HSE06+D3 run on CrMoF7 (chromium molybdenum fluoride) (C2) finished: computed direct band gap = 2.72 eV, density = 4.01 g cm⁻³
r2SCAN+rVV10 run on BiNbO5 (bismuth niobium oxide) (P2) finished: computed direct band gap = 1.07 eV
HSE06 run on LiSbO3 (Pnna) finished: computed direct band gap = 4.28 eV
r2SCAN run on PdNbO4 (palladium niobium oxide) (I4/mcm) finished: computed direct band gap = 0.34 eV